DFT results

chalcopyrite CuAlSe2 by r2SCAN+rVV10 → density 4.83 g/cm³, energy above competing phases -35 meV/atom, cohesive energy 4.05 eV/atom [experimental value: density 4.7 g/cm³ (chalcopyrite)]
In5SnSb3Te (No. 1) by r2SCAN → density 5.50 g/cm³, energy above competing phases 5 meV/atom, cohesive energy 2.75 eV/atom
Sr2ZnO3 (No. 15) by r2SCAN → density 5.30 g/cm³, energy above competing phases 10 meV/atom, cohesive energy 4.79 eV/atom
hexagonal YGaO3 (No. 185) by r2SCAN → density 5.57 g/cm³, energy above competing phases 35 meV/atom, cohesive energy 6.06 eV/atom